Simulation summary

* CoNiRuSi$_6$ (P3m1, trigonal): MACE-MPA-0 (machine-learned potential) (remark: without LO-TO splitting) highest optical phonon frequency at Γ 358 cm-1
* C5SiN8 (I-4): DFT (PBE) calculated energy gap 0.9 eV
* Bi$_2$GeI$_2$Sb$_2$ (R$\bar{3}$m, rhombohedral): vdW-DF-cx average volume per atom 33 Å^3/atom
* Al$_2$FeO$_6$Sc (P$\bar{3}$m1, trigonal): DFT (PBE) (remark: not the ground state) net spin moment 0.5 μ_B/atom
* InTe$_3$V (P3m1, trigonal), +2% (0001) biaxial strain: PBE+D3(BJ) density of states within about 0.2 eV of the Fermi energy 0.650 states/eV per atom, electron spin polarization in an energy window around E$_F$ 92.47 %, highest spin magnetic moment among all atomic sites 1.986 μB, strain energy per atom 5.030 meV/atom, mean in-plane normal stress in the tension-positive convention 1.409 GPa
* Pb$_3$S$_3$Se$_2$Zn$_2$ (Cm, monoclinic): DFT (PBE) effective mass of electrons 0.47 m0
* Pb2TiSnO6 (Amm2): TPSS (remark: doubtful: it includes the strain energy of another functional's geometry) formation energy -2.0 eV per atom
* O$_{14}$SnTi$_3$Y$_4$ (R$\bar{3}$m, rhombohedral): PET-MAD-S 1.6 (machine-learned potential) average volume per atom 12 Å^3/atom